Calculated properties

Formula & Space group & Case & Theory & Remark & Isotropic component of the aluminum-27 hyperfine interaction [MHz] & ²⁷Al anisotropic hyperfine constant b (A∥ = a + 2b) [MHz] \\
\hline
alpha-Al2O3 & R-3c & La on Al's site next to interstitial Cu, charge +3, spin 1, about C1 symmetry, nucleus: Al with 6 O at 1.80 to 1.98 Å and 1 Cu at 2.27 Å, 2.27 Å from the atom with the most spin & HSE06 & the isotropic part lacks core polarization & -6.05 & 0.63 \\
AlN (aluminum nitride) & - & hafnium replacing aluminum (Hf_Al), charge -1, spin 1, about Cs symmetry, nucleus: Al with 4 N at 1.84 to 1.91 Å, 5.25 Å from the atom with the most spin & HSE06 & the ground state is unsure; the isotropic part lacks core polarization & 32.7 & 1.47 \\